r2SCAN+rVV10 predicts that La2Ge2Bi in P4/mbm has a formation enthalpy of -0.90 eV per atom. DFT (r2SCAN) predicts that Ce2AuSi3 in P-6m2 has a free-carrier plasma frequency of 2.02 eV, an rms electron group velocity at E_F of 1.72 ×10⁵ m/s, a product of resistivity and mean free path of 27.4 ×10⁻¹⁶ Ω m², a min. plasma freq. of 1.56 eV, a maximum Drude plasma frequency of 2.22 eV and a ρλ product along the best axis of 25.1 ×10⁻¹⁶ Ω m². r2SCAN+U gives La2Ni2O5 in C2/c, #15 an incompressibility of 135 GPa. r2SCAN+rVV10 gives C7H12O6 in P2_1, #4 a minimum H–O interatomic distance of 0.98 Å, a minimum C–H interatomic distance of 1.09 Å and a minimum C–O interatomic distance of 1.21 Å. r2SCAN+rVV10 gives PrGdH2Br4 in P-6m2, #187 a formation enthalpy of -1.74 eV per atom. DFT (r2SCAN) predicts that La2Ag2SnSi in P3m1 has a minimum Ag–Si interatomic distance of 2.71 Å, a minimum Ag–Sn interatomic distance of 2.72 Å, a minimum La–Si interatomic distance of 3.19 Å and a minimum La–Ag interatomic distance of 3.27 Å. DFT (r2SCAN) predicts that ZrPdCuGa in F-43m, #216 (remark: metallic, and in good metals electrons carry most of the heat) has a K/μ of 5.67, a compressional wave velocity of 4.63 km s⁻¹, a shear wave velocity of 1.75 km s⁻¹, a mean sound speed of 1.98 km s⁻¹, a Debye characteristic temperature of 236 K and a minimum phonon thermal conductivity of 0.72 W/mK. DFT (r2SCAN) predicts that Sr6Os2ON6 in R-3 has a N(E_F) of 0.30 per eV per atom. DFT (r2SCAN) gives YbOsB2 in Pnma a shear elastic modulus of 140 GPa, a Young's modulus (Y) of 345 GPa, a Poisson ratio of 0.23, a crystallographic density D_x of 13.3 g/cm3, a hydrostatic bulk modulus of 212 GPa and an elastic anisotropy (universal index) of 0.14. DFT (r2SCAN) predicts that Pt2Ga3 in P-3m1, #164 has a mean net atomic charge of Pt from Bader analysis of -1.14 e and a mean net atomic charge of Ga from Bader analysis of 0.76 e. DFT (r2SCAN) predicts that Zr3NiRh2Zn3 in P-62m, #189 has an abs. cross section per particle volume (small sphere in water, 400–700 nm) of 13 μm²/μm³ and an abs. cross section per particle volume (small sphere in water, 700–1350 nm) of 5.4 μm²/μm³. DFT (r2SCAN) predicts that NaPuS2 in R-3m has an energy above the convex hull of 0.0 meV atom⁻¹, an E_coh of 4.50 eV per atom, a crystallographic density D_x of 5.76 g/cm3 and a spin-orbit-corrected formation energy per atom of -1.921 eV per atom.